crystal; system; method; remark; result
Si dangling bond (backed by two O and one Ge) with added OH near the interface of SiO2 on Ge(001); 1.1 Å into the amorphous SiO2 from interface 2; HISS; "one site in one model; the site was built around H, so may be tight; a lower structure may be missing; not checked against measurements"; "binding energy (positive if bound) relative to a free OH radical (Fermi level at the VBM of Ge) 4.31 eV; binding energy (positive if bound) relative to a free OH radical (Fermi level at mid-gap of Ge) 4.77 eV; binding energy (positive if bound) relative to a free OH radical (Fermi level at the CBM of Ge) 5.24 eV"
a Si dangling bond (backed by three Si) with added OH near the interface of nitrided SiO2 on Si(001); 1.4 Å into the Si from interface 1; HISS; "one site in one model; the site was built around H, so may be tight; a lower structure may be missing; not checked against measurements"; "Eb (positive if bound) relative to an isolated OH radical at fixed charge 0 4.72 eV; binding energy (positive if bound) relative to a free OH radical (Fermi level at the VBM of Si) 4.69 eV; binding energy (positive if bound) relative to a free OH radical (Fermi level at mid-gap of Si) 4.72 eV; binding energy (positive if bound) relative to a free OH radical (Fermi level at the CBM of Si) 4.47 eV"
a Ga dangling bond (backed by three N) with added OH near the interface of SiO2 on the polar faces of GaN; 0.7 Å into the GaN from interface 1, the Ga face, (0001), of GaN against SiO2; r²SCAN; "one site in one model; the site was built around H, so may be tight; a lower structure may be missing; the passivant also bonds to other atoms; not checked against measurements"; "Eb (positive if bound) relative to an isolated OH radical at fixed charge 0 4.66 eV; binding energy (positive if bound) relative to a free OH radical (Fermi level at the CBM of GaN) 4.66 eV"
Si dangling bond (backed by one Ge, one O and one Si) with added OH near the interface of HfO2/SiO2 on Si0.75Ge0.25(001) strained to Si; 0.6 Å into the Si0.75Ge0.25 from interface 1, the upper (001) face of Si0.75Ge0.25 against SiO2; HSE; "one site in one model; the site was built around H, so may be tight; a lower structure may be missing; not checked against measurements"; "Eb (positive if bound) relative to an isolated OH radical at fixed charge 0 4.81 eV; binding energy (positive if bound) relative to a free OH radical (Fermi level at the VBM of Si0.75Ge0.25) 4.54 eV; binding energy (positive if bound) relative to a free OH radical (Fermi level at mid-gap of Si0.75Ge0.25) 4.81 eV; binding energy (positive if bound) relative to a free OH radical (Fermi level at the CBM of Si0.75Ge0.25) 4.81 eV"